Simulation summary

At the r²SCAN level, orthorhombic Sc5SbTe4 (space group Immm, no. 71) shows a formation enthalpy of -1.25 eV per atom.

At the r²SCAN level, rhombohedral MgAlAsSe (space group R3m, no. 160) shows a formation enthalpy of -0.99 eV per atom.

According to r²SCAN, tetragonal Zr3NbO (space group P4/mbm, no. 127) has a formation enthalpy of -1.14 eV per atom.

At the r²SCAN level, Sc3Se2S2 (space group C2/m) shows a formation enthalpy of -2.10 eV per atom.

At the r²SCAN level, LaAu2 (space group P6/mmm) (no spin) shows a formation enthalpy of -0.89 eV per atom.

According to HSE, orthorhombic Al2VO5 (space group Cmcm, no. 63) has a formation enthalpy of -2.92 eV per atom.

At the r²SCAN level, ZnInGeAs3 (space group C222) shows a formation enthalpy of -0.25 eV per atom.

At the r²SCAN level, orthorhombic FeCoB3 (space group Cmcm, no. 63) shows a formation enthalpy of -0.10 eV per atom.

At the r²SCAN level, tetragonal Ba2ZnN2 (space group I4/mmm, no. 139) shows a formation enthalpy of -0.61 eV per atom.

According to r2SCAN+rVV10, orthorhombic LiCdCl3 (space group Pnma, no. 62) has a formation enthalpy of -1.62 eV per atom.

According to r²SCAN, tetragonal Sr2NbO4 (space group I4/mmm, no. 139) has a formation enthalpy of -3.05 eV per atom.

According to r²SCAN, MnNi6As (space group P4/mmm) has a formation enthalpy of -0.17 eV per atom.

According to r²SCAN, Er5Ir2O12 (space group C2/m) has a formation enthalpy of -2.93 eV per atom.

At the HSE level, AlSbO3 (space group Pcca) shows a formation enthalpy of -2.13 eV per atom.

At the r2SCANh level, monoclinic Rb2SbB3O8 (space group P21/c, no. 14) shows a formation enthalpy of -2.31 eV per atom.

According to HSEsol, CaPo (space group Fm-3m) has a formation enthalpy of -1.60 eV per atom.

At the r²SCAN level, rhombohedral Ge3Te4 (space group R3m, no. 160) shows a formation enthalpy of 0.02 eV per atom.

According to r²SCAN, monoclinic Sr4SeS3 (space group C2/m, no. 12) has a formation enthalpy of -2.44 eV per atom.

According to r²SCAN, rhombohedral Y2Rh3Ge (space group R-3m, no. 166) has a formation enthalpy of -0.93 eV per atom.

At the r²SCAN level, monoclinic MgZn3O4 (space group Cm, no. 8) shows a formation enthalpy of -1.95 eV per atom.

According to r²SCAN, tetragonal Ba3Lu2O6 (space group P42/ncm, no. 138) has a formation enthalpy of -3.27 eV per atom.

According to r2SCAN+rVV10, In4SnSe4 (space group Pa-3) has a formation enthalpy of -0.60 eV per atom.

According to r²SCAN, Ti5Co6In (space group P-3m1) has a formation enthalpy of -0.37 eV per atom.

According to r²SCAN, monoclinic CsGaS3 (space group P21/c, no. 14) has a formation enthalpy of -1.00 eV per atom.

At the r²SCAN level, Gd2O2Te (space group I4/mmm) shows a formation enthalpy of -3.19 eV per atom.

According to r²SCAN, Ti2ZnN (space group Cmcm) has a formation enthalpy of -1.18 eV per atom.

According to r2SCAN+rVV10, BaSO4 (space group Pnma) has a formation enthalpy of -2.52 eV per atom. Measurements on BaSO4 (Pnma) find a formation enthalpy of -339.4 kcal/mol.

At the r2SCAN0 level, monoclinic Ca2Hf3O8 (space group C2/m, no. 12) shows a formation enthalpy of -3.67 eV per atom.

At the r²SCAN level, tetragonal MgZn3Se4 (space group I-42m, no. 121) shows a formation enthalpy of -0.99 eV per atom.

At the r²SCAN level, monoclinic Na2HgF6 (space group P21/c, no. 14) (spin-restricted) shows a formation enthalpy of -1.88 eV per atom.

At the r²SCAN level, orthorhombic Ca3Ag2Ga9 (space group Immm, no. 71) shows a formation enthalpy of -0.43 eV per atom.

According to r²SCAN, monoclinic MgNiGe2O6 (space group C2/c, no. 15) has a formation enthalpy of -1.95 eV per atom.